{"compound": "NH(a) + O(a) → OH(a) + N(a) on Ir(100)", "method": "optB88-vdW//rev-vdW-DF2", "remark": "the same calculation in rev-vdW-DF2 missed its lab check", "transition-state energy relative to the separately adsorbed reactants [eV]": 0.46}
{"compound": "reaction Rh(Me-amd)(CO)2* + O* → Rh(CO)2* + CH3NC(CH3)(O)NCH3* on Rh(111) precovered with 10.2 O per nm²", "system": "1.57 nm² cell, Me-amd: N,N'-dimethylacetamidinate", "method": "r2SCAN+rVV10//rev-vdW-DF2", "remark": "the same calculation in rev-vdW-DF2 missed its lab check on clean surfaces' barriers; the barrier may be too high, as the path starts above the reactants' lowest state; DFT didn't follow the whole path; the slab's lower magnetic state isn't used", "transition-state energy relative to the separately adsorbed reactants [eV]": 5.11}